Simulation summary

Formula & Space group & Case & Functional & Theoretical band gap [eV] \\
\hline
InSbSTe2 & R3m & - & revTPSS & 0.00 \\
H4NF & P63mc & -1% biaxial strain in the (0001) plane & DFT (LDA) & 6.04 \\